r²SCAN run on TiTaSn4 [No. 140], Mo_Ti defect, substitution level 1/4 finished: substitution energy = 1.2 eV
LAK run on CdAl2SnO6 [No. 164], Ag_Cd defect, substitution level 1/4 (remark: doubtful: it includes the strain energy of another functional's geometry) finished: substitution energy = 2.9 eV
HSE06 run on CoAu2Cu3Sn6 [No. 156], Zn_Cu defect (next to 1 Co, 1 Cu and 6 Sn), substitution level 1/9 (remark: doubtful: it includes the strain energy of another functional's geometry) finished: substitution energy = 0.0 eV
HSE06 run on wolframite-type ScTaO4, Pb_Sc defect, substitution level 1/4 (remark: doubtful: it includes the strain energy of another functional's geometry) finished: substitution energy = 8.6 eV
PBEsol run on PdCuAl2 [Fm-3m], Ni substituting for Pd, 1 in 8 finished: substitution energy = 0.5 eV
r2SCAN+SOC run on TaPd [No. 129], Lu_Pd defect, substitution level 1/16 (remark: doubtful: it includes the strain energy of another functional's geometry) finished: substitution energy = 2.0 eV
r2SCAN+SOC run on ZrSbSe [No. 12], Mo_Sb defect, substitution level 1/10 (remark: doubtful: it includes the strain energy of another functional's geometry) finished: substitution energy = 3.2 eV
PBEsol run on MgSeO4 [No. 62], Br_O defect (site 3 of 3), substitution level 1/32 finished: substitution energy = 3.2 eV
LDA run on Ga2S2Te [I41md], Hf substituting for Ga, 1 in 16 (remark: doubtful: it includes the strain energy of another functional's geometry) finished: substitution energy = 0.2 eV
HSE06 run on LaPd4Al [No. 65], Ba_La defect, substitution level 1/6 finished: substitution energy = 1.2 eV
r²SCAN run on ScNi5Al4 [P4/mmm], Cu substituting for Ni (14-fold site), 1 in 20 finished: substitution energy = 0.8 eV
SevenNet-l3i5 (machine-learned potential) run on CaH2PbO2Br2 [No. 8], S_O defect (3-fold site), substitution level 1/8 finished: substitution energy = 2.9 eV